Calculated properties

glassy InGaZnO4, O atom (bonded to 2 In, 1 Ga and 1 Zn; 3.36 Å from the defect) at interstitial H (charge -1; as a hydroxyl; nearest metals Zn at 2.3 Å, Ga at 2.5 Å, Zn at 2.8 Å, Ga at 2.9 Å and Ga at 3.2 Å) by DFT-r2SCAN (remark: not checked against measurements; a learned potential made the glass; it may ionize in a larger cell; metals trap two of the electrons, and in HSE06 such forms are almost never as stable as charge +1; includes a lasting rearrangement of the glass; without the cell's charged background, about 0.2 eV higher per unit of positive charge; with the core hole its sign may differ) -> O 1s XPS binding energy shift (initial-state approximation) referenced to the mean of all O sites in the defect-free film -0.06 eV, defect-induced initial-state shift in the O 1s binding energy of the same atom -0.11 eV
monoclinic (P21/c) Hf0.5Zr0.5O2 with Ce on 6.25% of the cation sites, clamped to the polar phase's (001) plane at +3% biaxial strain, in its own lowest orientation, one quasi-random Hf15Zr15Ce2O64 cell by r2SCAN+rVV10 -> average QTAIM atomic charge of Ce 2.41 e, average QTAIM atomic charge of Hf 2.72 e, average QTAIM atomic charge of Zr 2.68 e, average QTAIM atomic charge of O -1.34 e
CF2CCHC(CF2)O adsorbed on Al-terminated θ-CuAl2(001) by rev-vdW-DF2 (remark: some starts fell apart, so it may be short-lived) -> nearest surface Al distance from adsorbate O 2.03 angstrom, nearest surface Al distance from adsorbate C 2.00 angstrom, O–C bond distance in the adsorbate 1.34 angstrom, length of the longest C-C bond within the adsorbed species 1.52 angstrom, r_max(C–F), adsorbate-internal bonds 1.42 angstrom
pseudomorphic Os/Cu(110), 1 monolayer by r2SCAN+rVV10 (remark: a stack has a lower form in a 2×2 cell) -> E_vac − E_F 5.51 eV, minimum first-layer–substrate Cu distance 2.54 angstrom, Bader charge q per atom, first atomic layer -0.17 e, absolute Hirshfeld spin moment per atom of the top layer 0.00 μB, E_d − E_F of the surface layer -1.42 eV
isolated neutral Os–Bi diatomic system, lowest electronic state found, classical scattering by the repulsive part of the potential, by centre-of-mass energy by scalar-relativistic LDA (remark: not checked against measurements) -> MTCS at 100 eV 6.00 Å², MTCS at 300 eV 4.01 Å², MTCS at 1000 eV 2.37 Å², MTCS at 3000 eV 1.37 Å²
otherwise H-covered Si(001)-2×1, reaction SnCl2(g) → SnCl2* (addition to dangling bonds; the Sn atom bridges the two sites) at the two atoms of one dimer (bare Si and bare Si), 2.36 nm² cell by HSE06-D3(BJ)//r2SCAN+rVV10 with a ωB97M-V cluster correction (remark: not checked against measurements; one of the step's bonds has already formed) -> E(pre-reaction complex) − E(surface) − E(gas-phase reactant) -1.42 eV
gaseous SF3Cl, name: chlorotrifluorosulfur by ωB97X-D3(BJ) -> shortest center-to-ligand S-F distance 1.566 angstrom, longest center-to-ligand S–F distance 1.665 angstrom, r(S-Cl) 2.006 angstrom, smallest angle between S–Cl and S–F bonds at the same S atom 89 deg, largest ∠Cl–S–F 104 deg, narrowest F–S–F angle 87 deg
O vacancy near the interface of SiO2 deposited on the polar faces of GaN, 1.8 Å into the amorphous SiO2 from interface 2, the N face, (000-1), of GaN against SiO2, at a site bonded to 1 Ga + 1 Si by DFT-r2SCAN (remark: one site in one model; the defect moves or rebonds away from this site; not converged with the cell's size; the same calculation in HSE06 missed its lab check) -> effective Hubbard correlation energy U of the defect at charge +1 -1.38 eV
isolated neutral Ne–Rb diatomic system, lowest electronic state found, spin-unrestricted by scalar-relativistic r2SCAN -> number of spin-up minus spin-down electrons with the atoms 1.8 Å apart 1, number of spin-up minus spin-down electrons with the atoms 2 Å apart 1, number of spin-up minus spin-down electrons with the atoms 2.2 Å apart 1, number of spin-up minus spin-down electrons with the atoms 2.4 Å apart 1, number of spin-up minus spin-down electrons with the atoms 2.6 Å apart 1, number of spin-up minus spin-down electrons with the atoms 2.8 Å apart 1
IrF6⁺ → IrF5⁺ + F (gas phase) by ωB97M-V//ωB97X-D3(BJ) (remark: not checked against measurements; far from the other functionals) -> reaction energy for dissociation at 0 K 1.60 eV
tetragonal BaTiO3(001) thin film (space group P4mm) with aluminum (001) top and bottom electrodes shorted together, 16 cation planes thick, ending in TiO2 below and BaO above, fcc Al strained to fit the film, abrupt single-domain model, polarized toward the top interface, polarity named as it started, planes counted from the interface that the polarization points away from by r2SCAN+rVV10 (remark: not checked against measurements; the film lost most of its polarization as it relaxed; an electrode reconstructed) -> Bader charge averaged over the cations in cation plane 1 2.02 e, Bader charge averaged over the cations in cation plane 2 1.56 e, Bader charge averaged over the cations in cation plane 3 2.26 e, Bader charge averaged over the cations in cation plane 4 1.56 e, Bader charge averaged over the cations in cation plane 5 2.27 e, Bader charge averaged over the cations in cation plane 6 1.56 e
orthorhombic antimony(III) selenide in Pnma, No. 62, arsenic replacing antimony, on the 4c site with 5 Se neighbours at a mean 2.84 Å, in the growth that favours it most, with chemical potentials relative to the elements of 0 eV for As and -0.38 eV for Sb by r2SCAN+rVV10 with HSE06 band edges (remark: not checked against measurements) -> defect formation energy at the valence band maximum (q = +2) -0.05 eV, defect formation energy at the valence band maximum (q = 0) 0.11 eV, defect formation energy at the valence band maximum (q = -2) 2.84 eV, defect formation energy E^f for a mid-gap Fermi level 0.11 eV
the gas-phase reaction SnH → Sn + H by PBE0-D3(BJ) (remark: spin-orbit coupling is treated only roughly) -> initial-state Sn-H bond length for the ligand that is lost 1.779 angstrom, summed Wiberg-Mayer bond order to the departing ligand 0.98, relaxed force constant of the bond that breaks 173 N/m, QTAIM charge of the leaving ligand in the reactant -0.43 e, electronic dissociation energy to unrelaxed fragments 253 kJ/mol
the product complex of the gas-phase protolysis RhCp(CO)2 + CH3OH → Rh(CH3O)(CO)2 + CpH, singlet by ωB97X-D3(BJ) -> distance between the Rh and C atoms whose bond is broken in the reaction 2.33 angstrom, MBO(Rh–C) for the bond broken during the reaction 0.70, distance between the H and O atoms whose bond is broken in the reaction 4.61 angstrom, MBO(H–O) for the bond broken during the reaction 0.00, Rh–O distance (bond formed in the reaction) 1.96 angstrom, bond order (Mayer) of the Rh–O bond formed on going from reactants to products 0.60
gas-phase reaction Hf(CH3O)3Cp + C6H5OH → Hf(OC6H5)(CH3O)3 + CpH, second reactant: a molecular model of a phenolic hydroxyl; surface modeled: an oxidised carbon mask, or a resist by ωB97M-V//ωB97X-D3(BJ) (remark: not checked against measurements) -> 298 K reaction enthalpy 2.8 kJ/mol, ΔG_rxn (100 °C, 1 bar) -7.9 kJ/mol, ΔG_rxn (200 °C, 1 bar) -9.5 kJ/mol, ΔG_rxn (300 °C, 1 bar) -10.8 kJ/mol, ΔG_rxn (400 °C, 1 bar) -11.9 kJ/mol
β-Ga2O3 in C2/m, Mg on Ga's site next to interstitial H, charge +1, spin 1/2, on the Ga site with 6 O at a mean 2.00 Å, about C1 symmetry, nucleus: O with 3 Ga at 1.84 to 1.97 Å, 3.04 Å from the atom with the most spin by r2SCAN on HSE06 geometries (remark: in a test radical the isotropic part was over 25% off the all-electron value) -> ¹⁷O isotropic hyperfine coupling constant -6.91 MHz, axial component of the ¹⁷O hyperfine tensor, (A∥ − A_iso)/2 -7.14 MHz
RuSi in Pm-3m, (211) surface by rev-vdW-DF2 (remark: not checked against measurements) -> surface energy γ 2.2 J/m²
aqueous [Ta(H3SiO4)2(OH)3(H2O)], distorted octahedral, singlet, ligand bound by 2 O, protonated at O ×6; ligand, in any protonation state: silicate by B3LYP-D4/C-PCM with no outer waters -> length of the O–H bond to the most positive H atom 0.971 angstrom, zero point energy E_ZP 419.7 kJ/mol, CN(Ta) 6
added Al atom in a-Si2N2O, mean over cells' lowest sites by PBEsol on r2SCAN geometries (remark: not checked against measurements; a learned potential made the glass; charge or spin leaves the guest in some cells; the guest binds to a flaw of the glass in some cells; this method may prefer other sites) -> (1+/0) level relative to the valence band maximum 1.92 eV
amorphous In-Ga-Zn oxide (In:Ga:Zn = 2:1:2), In atom (neighbours O at 2.09, 2.10, 2.12, 2.16 and 2.20 Å; nearest metal Zn at 3.01 Å; 4.8 Å from the defect) at an O vacancy (charge +1; the missing O was bonded to 2 Ga and 1 Zn; nearest metals Ga at 1.6 Å, Ga at 1.9 Å, Zn at 2.1 Å, Zn at 3.0 Å and In at 3.2 Å) by DFT-r2SCAN (remark: not checked against measurements; a learned potential made the glass; this method's Ga and In couplings were 30 to 70% too small in two measured radicals; the isotropic part lacks core polarization; this form is never the stable one in HSE06) -> isotropic ¹¹⁵In HFCC 59.5 MHz, principal hyperfine parameter A_ii of ¹¹⁵In (smallest in magnitude) 56.3 MHz, second-strongest principal hyperfine coupling to the indium-115 nucleus 56.9 MHz, principal ¹¹⁵In hyperfine coupling constant of greatest magnitude 65.2 MHz
t-HfO2 (001) slab in vacuum (P42/nmc, 2 cation layers), indexed on a 3.6 × 3.6 × 5.2 Å cell, in-plane lattice relaxed, with areas as cut, bare, held to its symmetry by PBEsol on r2SCAN+rVV10 geometries (remark: not checked against measurements; keeps its phase only while its symmetry is held) -> surface energy γ (mean of both faces) 0.7 J/m², energy with respect to the bulk monoclinic (P21/c) phase 704.9 meV per cation, magnitude of the vacuum-level step across the film 0.00 eV
isolated neutral Rh–Pt diatomic system, lowest electronic state found, spin-unrestricted by scalar-relativistic LDA (remark: unlike r2SCAN's) -> number of spin-up minus spin-down electrons with the atoms 0.6 Å apart 1, number of spin-up minus spin-down electrons with the atoms 0.7 Å apart 1, number of spin-up minus spin-down electrons with the atoms 1.3 Å apart 1
amorphous oxide of In and Ga in the atomic ratio 1:2, O atom (bonded to 2 In and 1 Ga; 3.25 Å from the defect) at an O vacancy (charge +2; the missing O was bonded to 4 In; nearest metals In at 2.0 Å, In at 2.2 Å, In at 2.5 Å, Ga at 3.2 Å and In at 3.5 Å) by DFT-r2SCAN (remark: not checked against measurements; a learned potential made the glass; includes a lasting rearrangement of the glass; without the cell's charged background, about 0.2 eV higher per unit of positive charge; with the core hole its sign may differ) -> O 1s XPS binding energy shift (initial-state approximation) referenced to the mean of all O sites in the defect-free film 0.25 eV, defect-induced initial-state shift in the O 1s binding energy of the same atom 0.02 eV
an isolated pair of neutral N and As atoms, lowest electronic state found, classical scattering by the repulsive part of the potential, by centre-of-mass energy by scalar-relativistic PBE0 (remark: not checked against measurements) -> MTCS at 100 eV 2.39 Å², MTCS at 300 eV 1.36 Å², MTCS at 1000 eV 0.628 Å², MTCS at 3000 eV 0.275 Å²
a free-standing (001) film of 6 cation layers cut from polar orthorhombic (Pca21) ZrO2, polar axis c, with 2 HCl taken up on each face per 27 Å² cell, faces named by its polarization as cut by r2SCAN+rVV10 (remark: not checked against measurements; the film left that phase as it relaxed, and what it became depends on the search) -> surface excess energy per unit area relative to the parent crystal and gaseous HCl at 0 K, averaged over both sides -0.228 J/m², energy with respect to the bulk monoclinic (P21/c) phase and isolated HCl at 0 K -28.7 meV per cation
gaseous PCl2(NiPr2) by PBE0-D3(BJ) -> r(P-Cl) between the central atom and the ligand 2.090 angstrom, r(P-N) between the central atom and the ligand 1.647 angstrom, IAO net atomic charge on the central phosphorus atom 0.79 e, QTAIM charge on the central P 1.80 e
clean (0001) facet of α-phase Al2O3, ordered monolayer of the thiol C8H18S (R-SH → RS* + H*, R = octyl, H* on a surface anion), 3.41 molecules per nm², 2 per cell by rev-vdW-DF2 (remark: this kind of calculation missed its lab check; such changes were mostly too negative) -> work function change upon coating (vacuum level shift, no band bending) 0.98 eV
MoO(CH2CHCHCH2)* → Mo(CH2CHCHCH2)* + O* on Mo(110) by harmonic transition-state theory on RPBE//rev-vdW-DF2 (remark: close to its periodic image, so may depend on the cell's size; no saddle was found on the path) -> log₁₀ of the forward rate constant k_f (s⁻¹) at 200 °C 7.2, log₁₀ of the forward rate constant k_f (s⁻¹) at 300 °C 8.4, log₁₀ of the forward rate constant k_f (s⁻¹) at 400 °C 9.3
bare TiN(100) surface, inhibitor layer of trimethoxy(phenyl)silane (bound by SiPh(OMe)3 → SiC8H11O2* + CH3O*), 1.78 nm² cell by rev-vdW-DF2//r2SCAN+rVV10 (remark: r2SCAN+rVV10 missed its lab check on layers' densities and losses; the full layer's count is a toss-up) -> ΔE_rxn per added molecule, 0.6 → 1.1 nm⁻² -1.78 eV, ΔE_rxn per added molecule, 1.1 → 1.7 nm⁻² -1.32 eV
one H2 molecule on free-standing monolayer h-BN with a single N vacancy, the relaxed defect's two sides differ, and one is called the upper, dissociated and chemisorbed by r2SCAN+rVV10 (remark: one such state, which may not be the lowest) -> total magnetization 1 μB
bare RuAl(110) surface, F atom (bonded to Al and 2 Ru of the surface) of reacted NF3 (split into N (on Al and Ru) and 3 × F (on Al and Ru)), coverage 1.00 per nm² by PBEsol ΔSCF on r2SCAN+rVV10 geometries (remark: not checked against measurements; other products may be lower) -> F 1s core-electron binding energy shift (ΔCEBE) relative to F bound to N in an isolated NF3 molecule once the adsorbate-free substrate's work function is added -5.57 eV
amorphous indium gallium zinc oxide with an atomic ratio of In:Ga:Zn = 1:1:4, Zn atom (bonded to 4 O and 1 H; to 5 O without the defect; 2.21 Å from the defect) at an O vacancy holding two H (charge 0; as two H on metals; the missing O was bonded to 2 Ga and 1 Zn; nearest metals Zn at 1.9 Å, Ga at 1.9 Å, Ga at 2.1 Å, Ga at 3.0 Å and Ga at 3.1 Å) by LAK on r2SCAN geometries (remark: such values missed their lab check; a learned potential made the glass; includes a lasting rearrangement of the glass) -> ⁶⁷Zn NQCC (C_Q) 20.1 MHz